DFT results

SnCl4 + Ga(CH3)3 → Sn(CH3)Cl3 + Ga(CH3)2Cl ligand-exchange transition state in the gas phase, on the singlet surface; ωB97X-D3(BJ); Ga···Cl separation in the nascent bond 2.54 Å; Mayer bond index for the forming Ga-Cl bond 0.28
trimethylgallium (TMGa) on clean Re(0001), adsorbed as the whole molecule, 0.95 per square nanometre; rev-vdW-DF2 (remark: the same calculation in r2SCAN+rVV10 missed its lab check; at best metastable, as a reacted form is lower in r2SCAN+rVV10); adsorption energy (negative if bound) -1.48 eV
HZO in Pc, No. 7, (Mg_Hf–W_Hf) defect complex, polar orthorhombic phase, Hf and Zr in alternate (001) planes, charge -2, spin 1, about C1 symmetry, nucleus: Zr with 7 O at 2.03 to 2.26 Å, 3.4 Å from the atom with the most spin; PBEsol on HSE06 geometries; Voronoi spin population of the atom 0.012 electrons
hydroxylated m-HfO2(-111) with terminal and bridging OH coverages of 2.3 and 2.3 nm⁻², surface O atom (bonded to H and Hf, and to Mo of the adsorbate; accepting an H bond from O; 0.1 Å above the adsorbate-free surface's top heavy atom) beside intact adsorbed Mo(NtBu)2(NMe2)2, coverage 0.57 × 10¹⁴ cm⁻²; r²SCAN on r²SCAN+rVV10 geometries; ground-state q_Bader(O) -1.27 e; final-state Bader charge of O, including the core-hole charge -0.83 e
Ga2O3 (amorphous), Ga atom (with a share of the trapped electrons; neighbours O at 1.82, 1.92 and 1.95 Å; nearest metal Ga at 2.33 Å; 3.89 Å from the defect) at interstitial H (charge -1; as a hydroxyl; nearest metals Ga at 2.5 Å, Ga at 2.5 Å, Ga at 2.8 Å, Ga at 2.9 Å and Ga at 3.1 Å); LAK on r²SCAN geometries (remark: such values missed their lab check; a learned potential made the glass; metals trap two of the electrons); C_Q(⁷¹Ga) -32.4 MHz; quadrupolar asymmetry parameter ηQ 0.59
Ta(110) with a terrace F coverage of 3.3 nm⁻², etch step *TaF + *F → TaF2(g) (the Ta is an adatom, and takes F from the terrace), in-plane supercell area: 1.23 nm2; r²SCAN+rVV10 (remark: not checked against measurements; a higher saddle may lie on the way; the open-shell product is less sure); highest overall barrier between any state and a later state, with the desorption step counted 4.90 eV
H elimination from adsorbed SiH2I2 to adsorbed SiHI2 on Si-terminated PtSi(011) (lattice axes b < a < c) carrying 6.3 I/nm², periodic surface cell of 1.58 square nanometres; rev-vdW-DF2 (remark: not checked against measurements; the surface itself rearranges); reaction energy for separately adsorbed reactants and products 0.72 eV
nickel interstitial in amorphous AlN, average of the lowest-energy sites of the cells; r²SCAN+rVV10 on r²SCAN geometries (remark: not checked against measurements; a learned potential made the glass; charge or spin leaves the guest in some cells); E(0/−1) - E_VBM 2.34 eV
oxygen-vacancy–nitrogen complex near the interface of an amorphous HfO2 film on amorphous InGa3Zn2O8, 1.4 Å deep in a-InGa3Zn2O8, measured from interface 1; TASK (remark: one site in one model; a metastable level in HSE06; the glass itself may hold the carrier; includes a wider rearrangement of the stack; an unsure charge correction; the same calculation in HSE06 missed its lab check); thermodynamic transition level ε(+2/+1) relative to the valence band maximum of amorphous InGa3Zn2O8 0.94 eV
amorphous Ga-Zn mixed oxide with a molar Ga-to-Zn ratio of 5:1, Ga atom (bonded to 4 O; 2.85 Å from the defect) at an O vacancy (charge +2; the missing O was bonded to 3 Ga; nearest metals Ga at 2.6 Å, Ga at 2.7 Å, Ga at 2.8 Å, Ga at 3.0 Å and Ga at 3.4 Å); r²SCAN (remark: such values missed their lab check; a learned potential made the glass; the sign means little, as η is near 1); C_Q(⁷¹Ga) 20.8 MHz; quadrupolar asymmetry parameter ηQ 0.94
bond-breaking step H2O* → OH* + hydrogen adatom on molybdenum (110) with a preadsorbed (CH3)3CN density of 2.9 nm⁻², periodic surface cell of 1.75 square nanometres; harmonic transition-state theory on r²SCAN+rVV10//rev-vdW-DF2 (remark: the same calculation in rev-vdW-DF2 missed its lab check on clean surfaces' barriers; any barrier to entering the layer is left out); log10 of the reactive sticking coefficient at 300 °C, neglecting site blocking by the layer -0.2
GaAlSb2 in P-4m2, No. 115, Gd_Ga defect, ordered alloy, under the most favorable growth conditions for the defect, Δμ_Gd = -2.44 eV and Δμ_Ga = -0.03 eV relative to the elemental phases; r²SCAN+rVV10 with HSE06 band edges (remark: the guest's 4f shell is frozen; not checked against measurements); energy of formation for net charge +2 with the electron chemical potential at the VBM 2.88 eV; energy of formation for net charge 0 with the electron chemical potential at the VBM 2.26 eV; energy of formation for net charge -1 with the electron chemical potential at the VBM 3.79 eV; energy of formation for net charge -2 with the electron chemical potential at the VBM 5.14 eV; formation energy with the Fermi level at midgap 2.26 eV
Ge-Ge scission by HF2⁻(aq) (Ge model cluster: GeH2(GeH3)-GeH3), 6 additional explicit water molecules, 1 M etchant, direct pathway without adduct formation; r²SCAN-D4/SMD//B3LYP-D4 (remark: this method missed its lab check; the change with temperature is unreliable; rough, as its top isn't a saddle; ωB97M-V's barriers for Ge and SiGe are far above those from measured etch rates); log₁₀(k_TST/s⁻¹) per bond (80 °C, [etchant] = 1 M) -11.3
Sb on the Si site at the tetragonal MoSi2(110)/Si-terminated 3C-SiC(111) coincidence interface, solute on the most compressed Si site, one per 0.71 nm², 4:9 cell match, 0.1° rotation, SiC strain -2% and -2.3%; r²SCAN (remark: not checked against measurements; an idealized interface, with no sites tried inside the SiC); E_seg relative to a substitutional site in bulk MoSi2 (negative if bound) -0.07 eV
clean Si(100) surface with the p(2×2) buckled-dimer reconstruction, one impact of a neutral 25 eV Ar atom, 30° from the surface normal, b = 0.69 Å from Si (at the top) and b = 1.27 Å from Si (1.4 Å below top), T_slab = 0 K, depth below the uppermost host atom, negative above; r²SCAN molecular dynamics (remark: one trajectory, not a mean); substrate kinetic energy Ek at 470.5 fs 6.12 eV
amorphous In-Zn mixed oxide with a molar In-to-Zn ratio of 1:2, O atom (bonded to 2 In and 1 Zn; 3.53 Å from the defect) at an O vacancy (charge +2; the missing O was bonded to 1 In and 3 Zn; nearest metals Zn at 2.1 Å, Zn at 2.3 Å, In at 2.6 Å, Zn at 2.9 Å and Zn at 2.9 Å); LAK on r²SCAN geometries (remark: such values missed their lab check; a learned potential made the glass); ¹⁷O QCC (C_Q) 4.48 MHz
NbN in P-6m2, dissolved Re, rich limits set by the pure elements or spontaneous vacancies, ignoring other compounds; RPBE on r²SCAN geometries (remark: the same calculation in r2SCAN missed its lab check); Nb-rich equilibrium activation enthalpy of diffusion via V_Nb, with its most stable site as the zero of energy 5.94 eV; equilibrium activation energy for diffusion by the Nb vacancy mechanism, relative to its most stable site (N-rich limit) 4.03 eV
formation of Al(N(CH3)2)2Cl* and NiCl* from Al(N(CH3)2)2* and NiCl2* on the Al termination of NiAl(100); RPBE//rev-vdW-DF2 (remark: this method puts whole depositions too far uphill); reaction energy for separately adsorbed reactants and products -0.32 eV
monoclinic zirconium dioxide in P2_1/c, No. 14, Ga_Zr defect, overall spin moment 1 μB when the defect charge is 0, 0 μB when it is -1; r²SCAN (remark: the same atoms are lower as another defect; the host also self-traps holes; from an extrapolated curve; such barriers missed their lab check, and real ones can be far lower); classical barrier for hole capture at charge state -1 (configuration-coordinate diagram) 0.13 eV; Marcus hole-capture barrier, q = -1 0.16 eV
the third transition state in the aqueous cleavage of the Si-N bond of SiF3-N(SiH3)2 (a cluster model of silicon nitride) by F⁻, 2 further explicit waters, etchant at 1 mol/L, associative path; at this point: 2 H transfers; ωB97M-V/SMD//B3LYP-D4; Wiberg bond order (WBO) of the silicon–nitrogen bond to the leaving group 0.47; IAO net charge q(Si) of the central atom 1.94 e; IAO atomic charge on the departing N atom -1.24 e
gas-phase dissociation ScEt3 → ScEt2 + C2H5; r²SCAN-D4//ωB97X-D3(BJ) (remark: not checked against measurements); bond dissociation energy D_0 2.75 eV
HfO2/SiO2/Si(001), O atom (bonded to 3 Hf at 2.05 to 2.08 Å; 1.4 Å from the defect's centre; 2.6 Å into the amorphous HfO2 from the SiO2/HfO2 interface nearest the channel's upper face) at an O vacancy (charge 0; 1.6 Å into the amorphous HfO2 from the SiO2/HfO2 interface nearest the channel's upper face) in a stack; HSE06 ΔSCF (remark: atoms' shifts narrowly missed their lab check; one small model of the interface; atoms move off their sites; the defect has rebonded away from its first site; includes this model's interface dipole); O 1s XPS peak shift on the binding-energy scale, measured from the mean position inside the defect-free amorphous SiO2 covering the top of the channel -1.26 eV
Al(CH3)3 adsorbed on the N(CH3)2-precovered Al-terminated Al3Ta(110) surface (3.6 N(CH3)2/nm²), periodic surface cell of 1.4 square nanometres; r²SCAN+rVV10//rev-vdW-DF2 (remark: the same calculation in rev-vdW-DF2 missed its lab check on clean surfaces; it may split as it lands); adsorption energy E_ads (negative = bound) -0.57 eV
one adsorbed Co atom on the bare (100) surface of ZrN; rev-vdW-DF2 (remark: the same calculation in r2SCAN+rVV10 missed its lab check on barriers; the program warned about an electronic state); lowest hopping diffusion barrier 0.848 eV
amorphous In-Ga mixed oxide with a molar In-to-Ga ratio of 1:5, In atom (with a share of the trapped electrons; neighbours O at 2.15, 2.20, 2.33 and 2.34 Å; nearest metal Ga at 2.62 Å; 2.82 Å from the defect) at interstitial H (charge -1; as a hydroxyl; nearest metals Ga at 2.3 Å, Ga at 2.7 Å, Ga at 2.7 Å, Ga at 2.7 Å and In at 2.8 Å); HSE06 ΔSCF on r²SCAN geometries (remark: not checked against measurements; a learned potential made the glass; metals trap two of the electrons, and in HSE06 such forms are almost never as stable as charge +1; includes a lasting rearrangement of the glass; without the cell's charged background, about 0.2 eV higher per unit of positive charge); In 3d core-level shift (CLS) from the mean In binding energy in the pristine film -0.31 eV
the reaction SiF3N(CH3)2* → SiF2N(CH3)2* + F* on Si/Ti-terminated C54-TiSi2(131) (axes a < b < c); RPBE//rev-vdW-DF2 (remark: DFT didn't follow the whole path); activation energy from the adsorbed reactant 0.40 eV; saddle-point energy with respect to the gaseous reactant 0.35 eV
amorphous In-Ga-Zn oxide (In:Ga:Zn = 4:1:1), O atom (bonded to 3 In and 1 Ga; 3.28 Å from the defect) at an O vacancy (charge +2; the missing O was bonded to 2 In and 1 Ga; nearest metals In at 2.3 Å, Ga at 2.6 Å, In at 2.8 Å, Zn at 3.0 Å and In at 3.8 Å); r²SCAN (remark: not checked against measurements; a learned potential made the glass; without the cell's charged background, about 0.2 eV higher per unit of positive charge; with the core hole its sign may differ); initial-state O 1s core-level binding energy shift relative to the O average in the defect-free film 0.78 eV; O 1s binding energy shift in the initial-state approximation, relative to the same atom without the defect 0.17 eV
α-cristobalite SiO2(101) surface with 4.9 single silanol groups/nm², reaction O-SiH3* + tBuOH → O-SiH2(OtBu)* + H2 (co-reactant's ligand exchange; following O-H* + SiH3(NiPr2) → O-SiH3* + HNiPr2; the grafted Si is bonded to one O of the surface), computational cell spanning 1.63 nm^2; HSE06-D3(BJ)//r²SCAN+rVV10 (remark: not checked against measurements); ΔE_ads of the pre-reaction complex (negative when bound) -0.96 eV; reaction energy after byproduct desorption, relative to the separated reactants -1.26 eV; net energy change for adsorption plus surface reaction, starting from separated reactants and excluding product desorption -1.32 eV; ΔE for desorption of the volatile product 0.06 eV
InAl3P4 in P-43m, interstitial K, an ordered alloy; r²SCAN; K–Al nearest-neighbour bond length for charge +1 2.68 Å
dissociation of surface-bound SiIOC(CH3)(CHC(CH3)(O)) into surface-bound acetylacetonate (acac) and SiI on Ni/Si-terminated NiSi(010) (axes b < a < c), acac: acetylacetonate; r²SCAN+rVV10//rev-vdW-DF2 (remark: not checked against measurements); reaction energy for separately adsorbed reactants and products -0.37 eV
aqueous [WOCl2(OH)(H2O)2]/[WCl2(OH)2(H2O)2] couple, [WOCl2(OH)(H2O)2] + H⁺ + e⁻ ⇌ [WCl2(OH)2(H2O)2]; r²SCAN-D4/SMD//B3LYP-D4 with 12 explicit outer waters (remark: the method's mean absolute error on like measurements is 0.30 V); standard electrode potential relative to the standard hydrogen electrode (SHE) -0.76 V
hydroxylated w-ZnO(0001) with a bridging OH coverage of 5.6 nm⁻², F atom (bonded to Zn of the surface; accepting 2 H bonds from O) of reacted NF3 (split into NO (with O from the slab, on O) and 3 × F (on Zn)), coverage 0.92 × 10¹⁴ cm⁻²; r²SCAN ΔSCF on r²SCAN+rVV10 geometries (remark: not checked against measurements; the slab has an unscreened polarization field; other products may be lower); F 1s core-level shift (CLS) from the line of F bound to N in gas-phase NF3 -7.15 eV; F 1s BE shift, initial-state part (reference: F bonded to N in gas-phase NF3) -5.32 eV; final-state component ΔE_final of the F 1s shift from F bonded to N in NF3 gas -1.83 eV